Formula & Symmetry & System & Theory & Result & measured \\
\hline
Pd$_{2}$AgHg & I4/mmm & - & r2SCAN & atomic volume 17 Å^3/atom & - \\
Sc$_{3}$O$_{3}$(BO$_{3}$) & P6$_{3}$/m & - & r2SCAN & formation energy from the elements -3.5 eV per atom & - \\
Ba$_{3}$In$_{2}$As$_{4}$ & C2/c & - & r²SCAN+rVV10 & atomic volume 32 Å^3/atom & - \\
Na2PSe3 & C2/m & temperature: 300 & Boltzmann equation in PET-MAD, on a structure that the potential relaxed and DFT didn't & MLIP-BTE ⟨κ$_{lat}$⟩ at 300 K 0.80 W/(m K); lattice thermal conductivity along the most conductive direction at 300 K from the Boltzmann transport equation with a machine-learned potential 0.98 W/(m K); lattice thermal conductivity along the least conductive direction at 300 K (BTE, machine-learned potential) 0.58 W/(m K); lattice thermal conductivity anisotropy ratio κ$_{max}$/κ$_{min}$ at 300 K (BTE, machine-learned potential) 1.69; isotropic average of κ$_{l}$ at 300 K in the absence of isotopic disorder (MLFF-based Boltzmann transport calculation) 0.80 W/(m K); MLIP-BTE average phonon linewidth normalized by frequency at 300 K 4.5 % & - \\
MgAlBO$_{4}$ & Pnma & - & r²SCAN+rVV10 & magnetic moment 0.0 Bohr magnetons per atom & - \\
Nb2RuH & I4/mcm & - & anisotropic Eliashberg theory in PBEsol & T$_{c}$ obtained by solving the anisotropic Eliashberg equations 11.5 K & - \\
SrCu$_{2}$Zn & R$\bar{3}$m & - & PBEsol & formation energy from the elements -0.1 eV per atom & - \\
GaGeSe & P$\bar{3}$m1 & - & r2SCAN & electron DOS mass 0.10 m_0; smallest principal value of the conduction-band effective mass tensor 0.08 m_0; heaviest principal electron mass 0.13 m_0; energy of the next band above the CBM at the same k-point, relative to the CBM 1.26 eV; DOS effective mass m$_{d}$* for holes 1.55 m_0; hole effective mass in the lightest direction 0.34 m_0 & - \\
elpasolite K$_{2}$NaScF$_{6}$ & - & - & r2SCAN & formation energy from the elements -3.6 eV per atom & - \\
PdTl & P6/mmm & - & r²SCAN+rVV10 & crystal density 12.15 g cm⁻³; ΔE vs. competing phases -3 meV atom⁻¹; E$_{coh}$ per atom 3.64 eV per atom; electronic density of states at the Fermi level N(E$_{F}$) 0.46 per eV per atom & - \\
NaLiS$_{2}$ & P6$_{3}$/mmc & - & HSE06 & calculated minimum direct energy gap 1.99 eV & - \\
Na$_{2}$TiO$_{3}$ & C2/c & - & HSE06 & calculated band gap 5.4 eV & - \\
TaNb$_{4}$Sb$_{2}$Te$_{2}$ & C2/m & - & PBEsol, quasi-harmonic to first order & direction-averaged linear CTE at 300 K from PBEsol 8.4 10⁻⁶/K; mean linear CTE (300–1000 K, PBEsol) 8.8 10⁻⁶/K; PBEsol Grüneisen parameter γ at 300 K 1.38; α$_{V}$ B$_{T}$ (300 K, PBEsol) 2.62 MPa/K & - \\
Ba$_{2}$HOBr & Cmme & - & r²SCAN+rVV10 & calculated band gap 3.7 eV & - \\
PuCl$_{3}$ (plutonium(III) chloride) & P6$_{3}$/m & - & LDA & TDDFT absorption depth at 30.4 nm 37.3 nm; TDDFT absorption depth at 58.4 nm 10.6 nm; TD-DFT reflectivity R at λ = 30.4 nm 0.63 %; TD-DFT reflectivity R at λ = 58.4 nm 7.0 %; attenuation length at λ = 30.4 nm normalized to its value at λ = 58.4 nm 3.5 & - \\
h-boron nitride & P6$_{3}$/mmc & - & r²SCAN+rVV10 & crystal density 2.33 g cm⁻³; ΔE vs. competing phases -1250 meV atom⁻¹; E$_{coh}$ per atom 6.96 eV per atom & density 2.25 g/cm³ (layered, graphite-like), cohesive energy 6.6 eV per atom (hexagonal) \\
WBe$_{2}$ & Fd$\bar{3}$m & - & PBEsol & 300 K nanowire resistivity for a square cross section 8 nm on a side 35.8 micro-ohm cm & - \\
Ca(SCN)$_{2}$ (calcium thiocyanate) & P$\bar{4}$m2 & - & r2SCAN & electronic part of the relative permittivity (ε$_{el}$) 3.33; lowest optical phonon frequency at Γ 106 cm^-1; maximum zone-center phonon frequency with LO-TO splitting 2117 cm^-1 & - \\
CdBrF & R$\bar{3}$m & - & HSE06 & calculated band gap 3.7 eV & - \\
MgRh$_{2}$Si & Fm$\bar{3}$m & - & PBEsol & calculated band gap 0.0 eV & - \\
KTl(SeH)$_{2}$ & I4/m & - & r2SCAN & electron DOS mass 0.27 m_0; smallest principal value of the conduction-band effective mass tensor 0.27 m_0; heaviest principal electron mass 0.29 m_0; energy of the next band above the CBM at the same k-point, relative to the CBM 0.71 eV; DOS effective mass m$_{d}$* for holes 0.87 m_0; hole effective mass in the lightest direction 0.72 m_0 & - \\
LiMg$_{4}$AlP$_{4}$ & P3m1 & - & r2SCAN & formation energy from the elements -0.7 eV per atom & - \\
Y5Pt2 & C2/c & - & r2SCAN & square root of the Fermi-surface average of v_F² 1.91 10⁵ m/s & - \\
ScIrGe & Pnma & - & r²SCAN+rVV10 & magnetic moment 0.0 Bohr magnetons per atom & - \\